PET-MAD-S 1.6 (machine-learned potential) run on F5 Rb2 Sb1 (Cmcm) finished: V/N = 19 Å³/atom
HSE06 run on Co2 Ga1 Li1 S4 (I-42m) finished: V/N = 20 Å³/atom
PET-MAD-S 1.6 (machine-learned potential) run on Al1 N2 Sc1 (P-4m2), P = 4 GPa finished: V/N = 12 Å³/atom
TM run on Ga3 Hf1 Ir3 Mg3 Ti2 (Imm2) finished: V/N = 15 Å³/atom
rSCAN run on Mo3 V1 (Fm-3m) finished: V/N = 15 Å³/atom
r2SCAN+D4 run on F4 K3 Rb1 (Cmmm) finished: V/N = 20 Å³/atom
r2SCAN+SOC run on Nb4 Ta3 (I4/mmm), (001) biaxial strain, ε = -0.8% finished: V/N = 18 Å³/atom
LDA run on Cl7 Rb1 Sc2 (Cmmm), (001) biaxial strain, ε = +3% finished: V/N = 26 Å³/atom